## MoTeS/WSeTe heterobilayer
r2SCAN+rVV10 results
remark: unreliable, as it has next to no gap
interface binding energy: 18.46 meV Å⁻²
interface spacing: 3.60 Å
interface dipole potential step: 0.364 eV

## SnS on BiI3
r2SCAN+rVV10 results
interface binding energy: 13.02 meV Å⁻²
interface spacing: 3.553 Å
interface dipole potential step: 0.002 eV

## In2Se3-oct/PtO2 heterobilayer
r2SCAN+rVV10 results
interface binding energy: 14.56 meV Å⁻²
interface spacing: 3.001 Å
interface dipole potential step: -0.144 eV

## HfSeS on WSe2
r2SCAN+rVV10 results
interface binding energy: 15.50 meV Å⁻²
interface spacing: 3.444 Å
interface dipole potential step: 0.044 eV

## In2Se3-tet/Mo0.25W0.75Te2 heterobilayer
r2SCAN+rVV10 results
interface binding energy: 14.50 meV Å⁻²
interface spacing: 3.678 Å
interface dipole potential step: 0.043 eV

## WSeTe/MgAl2Se4 heterobilayer
r2SCAN+rVV10 results
interface binding energy: 14.06 meV Å⁻²
interface spacing: 3.929 Å
interface dipole potential step: 0.027 eV

## WSeS/In2Se3-oct heterobilayer
r2SCAN+rVV10 results
interface binding energy: 15.57 meV Å⁻²
interface spacing: 3.375 Å
interface dipole potential step: -0.129 eV

## PtSeTe/SnS heterobilayer
r2SCAN+rVV10 results
interface binding energy: 19.40 meV Å⁻²
interface spacing: 3.478 Å
interface dipole potential step: 0.05 eV